Calculated properties

| Formula | Symmetry | System | Method | Remark | Defect formation energy [eV] |
|---|---|---|---|---|---|
| MnHfAs2 | P-3m1, No. 164 | neutral vacancy on the Hf sublattice, vs. pure elements, 32 atoms/cell | PBEsol | - | 2.5 |
| Ga6N5Sb | Pm, No. 6 | neutral Cu in an interstitial position, vs. pure elements, 24 atoms/cell | HSE06 | doubtful: it includes the strain energy of another functional's geometry | 2.7 |
| PtAu | P4/nmm, No. 129 | neutral Pt on the Au site, supercell of 36 atoms, under platinum-rich conditions | r2SCAN | - | 0.2 |
| Mo2P3 | P-6m2, No. 187 | neutral vacancy on the P sublattice (4-fold site), supercell of 35 atoms, under phosphorus-rich conditions | HSE06 | doubtful: it includes the strain energy of another functional's geometry | 3.6 |
| MnPd5 | Amm2, No. 38 | neutral Mn on the Pd site (site 3 of 3), supercell of 36 atoms, under palladium-rich conditions | vdW-DF-cx | doubtful: it includes the strain energy of another functional's geometry | 0.2 |
| Ti2Ni-type Hf2Rh | - | neutral vacancy on the Rh sublattice, supercell of 24 atoms, under rhodium-rich conditions | PET-OMat-S (machine-learned potential) | - | 3.1 |
| In6GaSb7 | P1, No. 1 | neutral O in an interstitial position, vs. pure elements, 28 atoms/cell | LDA | doubtful: it includes the strain energy of another functional's geometry | -1.7 |
| Ti7Nb3Ga3Sb3 | P-62m, No. 189 | neutral vacancy on the Sb sublattice, vs. pure elements, 32 atoms/cell | PBEsol | - | 3.7 |